Simulation summary

Task: estimate the r2SCAN+rVV10 result for a Zr atom (in Cl2HOZr; bonded to O and 2 Cl, and to 2 O of the surface) of the adsorbed product of the step O-ZrCl3* + H2O → O-ZrCl2(OH)* + HCl (earlier: ZrCl4 binds at O-H and loses Cl as HCl) on amorphous InGaZnO<sub>4</sub> with 6.9 OH groups/nm² (adsorption density 0.86 nm⁻²) (remark: one small patch, and a learned potential made the glass; the surface is metastable, as it has a lower form; the product may have lower forms).
Answer: bond distance R(Zr–O) 2.14 Å, length of the shortest zirconium–chlorine bond 2.36 Å, Zr-Cl bond length (max) 2.47 Å, shortest Zr(adsorbate)–O(surface) bond length 1.95 Å, longest Zr–O bond length to the surface 2.06 Å and height relative to the topmost heavy atom of the surface before adsorption 0.9 Å